{"formula": "reaction IrO(Cp)* → IrO* + (Cp)* on Ir(100)", "xc": "rev-vdW-DF2", "Ir-C distance in the transition state (breaking bond) [Å]": 2.28, "magnitude of the transition state's imaginary frequency (rigid slab) [cm-1]": 136, "net Bader charge on the adsorbate in the transition state [e]": -0.20, "zero-point correction to the forward barrier [eV]": -0.02}
{"formula": "dissociation of adsorbed IrCl(CO)₃ into adsorbed IrCl(CO)₂ and CO on the Al/Ir-terminated IrAl(110) surface bearing 3.9 C₂H₅ per nm²", "case": "1.02 nm² cell", "xc": "rev-vdW-DF2", "Ir-C distance in the transition state (breaking bond) [Å]": 2.51, "magnitude of the transition state's imaginary frequency (rigid slab) [cm-1]": 130, "net Bader charge on the adsorbate in the transition state [e]": -1.22, "zero-point correction to the forward barrier [eV]": -0.02}